{"formula": "amorphous InGaZnO₄ generated with a cooling rate of 3 K/ps", "case": "Ga atom (bonded to 4 O at 1.83 to 1.92 Å), quenched structure 8, no defects", "xc": "HSE06 on r²SCAN geometries", "remark": "such values missed their lab check; a learned potential made the glass", "C_Q (e²qQ/h) of ⁷¹Ga [MHz]": 13.6}